At the PET-MAD (a learned potential) level, the O→Si⁴⁺→NH hop of C around site 19 in Si(001)/SiO$_{2}$ interface model A (NH on the O site, Si-O-Si bond angles of 144° and 155°) shows a ΔE$_{f}$ referenced to the same atom in the Si crystal of 3.76 eV and a site energy difference (final site minus initial site) of -1.30 eV.
According to DFT (r2SCAN), Se substituting for Ge in atomic layer 1 (site 7, coordinated by 3 Ti, 2 Ge and 1 Si) in wide sample 3 of the interface between Si$_{0.5}$Ge$_{0.5}$ and amorphous Ti$_{0.50}$(Si,Ge)0.50 has a ΔV on dopant incorporation of 2.49 Å^3, a residual energy (dopant removed) of 0.00080 eV and a magnitude of the residual volume change ΔV$_{res}$ after dopant removal of 0.014 Å^3.
According to a tunnelling model on r²SCAN (VASP, relaxed, spin orbit: False), Sb for Si in plane 4 (site 1, with 3 Ge and 1 Si as neighbours) at a contact of amorphous Ti0.50(Si,Ge)0.50 on Si0.5Ge0.5, sample 9 has a log₁₀ of contact resistivity ρ$_{c}$ in Ω-cm² of -9.52.
According to DFT (r2SCAN), the Ga dopant occupying the Ge position surrounded by 7 Ti and 2 Si within amorphous Ti$_{0.62}$(Si,Ge)0.38 in contact with Si$_{0.5}$Ge$_{0.5}$ (site 6 of sample 4) has a ΔV on dopant incorporation of 0.532 Å^3, a residual energy (dopant removed) of 0.00043 eV and a magnitude of the residual volume change ΔV$_{res}$ after dopant removal of 0.19 Å^3.
At the PET-MAD (a learned potential, unrelaxed) level, S for Si in plane 1 (site 1, with 2 Ti and 3 Si as neighbours) at a contact of amorphous Ti0.33Si0.67 on Si, sample 1 shows an energy of segregation from the bulk of -0.892 eV.
According to r²SCAN (our DFT code, relaxing), a Σ3(112) grain boundary in Cu with Si at interstitial site 1 has a GB segregation energy E$_{seg}$ per defect of 0.12 eV, a grain boundary energy per unit area of 0.796 J/m2, an excess free volume of 0.915 Å and a RA of 0.3362 fΩ m².
At the HSE06 + spin-orbit coupling level, the Ga-on-Si defect in atomic layer 3 (site 2, next to 4 Si atoms) of the Si/amorphous Ti$_{0.50}$Si$_{0.50}$ junction, sample 1 shows an energy of segregation from the bulk of -0.735 eV and a change in n-type Schottky barrier height of 0.379 eV.
According to DFT (r2SCAN), the Σ5(210) grain boundary of Cu doped interstitially with S at site 1 has a GB segregation energy E$_{seg}$ per defect of -1.25 eV, a grain boundary energy per unit area of -0.39 J/m2, an excess free volume of 1.35 Å and a RA of 0.8471 fΩ m².
According to PET-MAD (a learned potential), the Mo Σ3(111) grain boundary with S substituted at the tight site has a GB segregation energy E$_{seg}$ per defect of -2.35 eV, a grain boundary energy per unit area of -0.385 J/m2 and an excess free volume of 0.886 Å.
At the a tunnelling model on r²SCAN (VASP, relaxed) level, Ga_Si on the film side of the a-Pt$_{0.50}$Si$_{0.50}$/Si contact (sample 3, site 10, coordinated by 5 Pt) shows a log₁₀ of contact resistivity ρ$_{c}$ in Ω-cm² of -9.24.
According to LDA (VASP, on a learned potential's structure), the Ru(10-15) GB with S_i at site 1 has a GB segregation energy E$_{seg}$ per defect of -2.03 eV and a grain boundary energy per unit area of 1.10 J/m2.
At the MP2 (Psi4) level, the compound (HO)$_{3}$Si–OSiH$_{3}$ shows a homolytic Si–O bond cleavage energy of 6.487 eV and a reaction energy with an F atom of -0.765 eV.
According to PET-MAD (a learned potential), oxygen on a monolayer of Ni on Co on Ni(111) has an adsorption energy of oxygen at a coverage of 1/4 ML of -3.46 eV, an E$_{ads}$(O) from 1/4 to 1/2 ML of -2.55 eV, a differential O chemisorption energy (1/2 → 1 ML) of -0.811 eV and a ν(O–surface) at 1/4 ML coverage of 537 cm-1.
At the r²SCAN (VASP, relaxed) level, sample 3 of Si$_{0.5}$Ge$_{0.5}$ contacted by amorphous Ti$_{0.62}$(Si,Ge)0.38 with the Si atom at site 1 of plane 5 (adjacent to 1 Ge and 3 Si) replaced by P shows an energy of segregation from the bulk of -0.663 eV, a change in n-type Schottky barrier height of -0.767 eV and a ΔV on dopant incorporation of -1.92 Å^3.
At the DFT (r2SCAN) level, the C-doped Mo Σ7(123) grain boundary (structure II, interstitial position 1) shows a GB segregation energy E$_{seg}$ per defect of -2.08 eV, a grain boundary energy per unit area of 1.53 J/m2, an excess free volume of 0.397 Å and a RA of 0.935 fΩ m².
According to PET-MAD (a learned potential, unrelaxed), Al for Si in plane 2 (site 1, with 4 Si as neighbours) at a contact of amorphous Ti0.50Si0.50 on Si, sample 14 has an energy of segregation from the bulk of -0.263 eV.